First-principles data

## GaAuV4N2 in P-6m2, no. 187
r2SCAN results
N(E_F) with SOC: 0.51 per eV per atom

## Sc6O in P-31m, no. 162
r2SCAN results
ΔH_f: -0.90 eV atom⁻¹

## CsIn2I3 in C2/c
r2SCAN+rVV10 results
closest In–I contact distance: 3.42 angstrom
closest Cs–I contact distance: 3.62 angstrom

## PdBaSb in P-6m2, no. 187
r2SCAN+rVV10 results
closest Pd–Sb contact distance: 2.64 angstrom
closest Ba–Pd contact distance: 3.60 angstrom